- ZrWS₂ (space group Pmm2), neutral vacancy on the S sublattice (V_S) (next to 4 W and 2 Zr), 32-atom cell, from the pure elements: PBE E_f 1.89 eV